Calculated properties

BLYP gives CuCo3 (C2/m) a DOS within ~0.2 eV of E_F of 1.062 states/eV per atom, an average band velocity magnitude at E_F of 2.719 10⁵ m/s, a spin polarization around the Fermi energy of -70.28 % and a largest single-site spin moment (m_max) of 1.652 μ_B.